DFT results

TaPdCu (P-6m2), on the lattice of TaNiCu; DFT (r2SCAN); bulk resistivity × MFP, basal plane 8.821 10⁻¹⁶ Ω m²; product of resistivity and electron mean free path along the c direction 5.729 10⁻¹⁶ Ω m²
lutetium monoxide (LuO) (P63/mmc); DFT (r2SCAN); bulk resistivity × MFP, basal plane 24.01 10⁻¹⁶ Ω m²; product of resistivity and electron mean free path along the c direction 6.459 10⁻¹⁶ Ω m²
NiCu2Al3 (P-3m1); DFT-PBEsol; bulk resistivity × MFP, basal plane 11.78 10⁻¹⁶ Ω m²; product of resistivity and electron mean free path along the c direction 12.91 10⁻¹⁶ Ω m²; Hill-averaged Poisson ratio 0.314; speed of sound (longitudinal, polycrystalline) 6.238 km s⁻¹; shear sound speed (polycrystalline) 3.246 km s⁻¹; Θ_D (elastic) 467.0 K
Nb3Mo2Pd (P4/mmm); DFT-PBEsol; bulk resistivity × MFP, basal plane 11.15 10⁻¹⁶ Ω m²; product of resistivity and electron mean free path along the c direction 10.14 10⁻¹⁶ Ω m²; Hill-averaged Poisson ratio 0.368; speed of sound (longitudinal, polycrystalline) 5.562 km s⁻¹; shear sound speed (polycrystalline) 2.544 km s⁻¹; Θ_D (elastic) 336.5 K
SrPdIrGe2 (I-4m2); DFT-PBEsol; bulk resistivity × MFP, basal plane 13.36 10⁻¹⁶ Ω m²; product of resistivity and electron mean free path along the c direction 16.23 10⁻¹⁶ Ω m²; Hill-averaged Poisson ratio 0.322; speed of sound (longitudinal, polycrystalline) 3.836 km s⁻¹; shear sound speed (polycrystalline) 1.967 km s⁻¹; Θ_D (elastic) 246.1 K
CuO (P42/mmc), +2.4% uniaxial strain along [001]; DFT-PBEsol; bulk resistivity × MFP, basal plane 15.90 10⁻¹⁶ Ω m²; product of resistivity and electron mean free path along the c direction 7.822 10⁻¹⁶ Ω m²; E_strained − E_unstrained 4.411 meV per atom; longitudinal stress in uniaxial tension (+) or compression (−) 5.599 GPa
LaIrPt (P-6m2); DFT (r2SCAN); bulk resistivity × MFP, basal plane 66.52 10⁻¹⁶ Ω m²; product of resistivity and electron mean free path along the c direction 94.48 10⁻¹⁶ Ω m²
NbRhCo2 (P4/mmm); DFT (r2SCAN); bulk resistivity × MFP, basal plane 10.45 10⁻¹⁶ Ω m²; product of resistivity and electron mean free path along the c direction 9.563 10⁻¹⁶ Ω m²
Zr2CSn (R-3m); DFT (r2SCAN); bulk resistivity × MFP, basal plane 9.889 10⁻¹⁶ Ω m²; product of resistivity and electron mean free path along the c direction 28.34 10⁻¹⁶ Ω m²
ordered Sn0.5Ge0.5 (P-3m1); DFT-PBEsol; bulk resistivity × MFP, basal plane 32.85 10⁻¹⁶ Ω m²; product of resistivity and electron mean free path along the c direction 58.15 10⁻¹⁶ Ω m²
Mo2Ir (I4/mmm); vdW-DF2; bulk resistivity × MFP, basal plane 8.824 10⁻¹⁶ Ω m²; product of resistivity and electron mean free path along the c direction 11.10 10⁻¹⁶ Ω m²
CaPd2Sn (P4/mmm); DFT (r2SCAN); bulk resistivity × MFP, basal plane 17.54 10⁻¹⁶ Ω m²; product of resistivity and electron mean free path along the c direction 8.572 10⁻¹⁶ Ω m²
TiIrPt (P63/mmc); DFT-PBEsol; bulk resistivity × MFP, basal plane 16.78 10⁻¹⁶ Ω m²; product of resistivity and electron mean free path along the c direction 9.030 10⁻¹⁶ Ω m²; Hill-averaged Poisson ratio 0.330; speed of sound (longitudinal, polycrystalline) 4.948 km s⁻¹; shear sound speed (polycrystalline) 2.493 km s⁻¹; Θ_D (elastic) 339.7 K
MoZn2Ga (P4/mmm); DFT (r2SCAN); bulk resistivity × MFP, basal plane 10.46 10⁻¹⁶ Ω m²; product of resistivity and electron mean free path along the c direction 20.76 10⁻¹⁶ Ω m²
RhPd (P4/mmm); DFT (r2SCAN); bulk resistivity × MFP, basal plane 4.276 10⁻¹⁶ Ω m²; product of resistivity and electron mean free path along the c direction 3.841 10⁻¹⁶ Ω m²
MgScS2 (R-3m); BEEF-vdW; bulk resistivity × MFP, basal plane 12.55 10⁻¹⁶ Ω m²; product of resistivity and electron mean free path along the c direction 36.19 10⁻¹⁶ Ω m²